Calculated properties

amorphous SiO2 with 2.1 OSiMe3 and 2.1 OH per nm², O atom (in O4Ru; bonded to Ru; one of 2 alike) of reacted RuO4 (turned into CH3O4Ru (with CH3 from the slab, on Si)), coverage 0.69 per nm² by HSE06 ΔSCF on r²SCAN+rVV10 geometries (remark: its lab check passed, but had no case like this; one small patch, and a learned potential made the glass; the surface is metastable, as it has a lower form; other products may be lower) => O 1s binding energy (referenced to the vacuum level of the adsorbate-free surface, calibrated to one measured line) 536.64 eV, O 1s chemical shift referenced to the substrate's own O 1s line -0.90 eV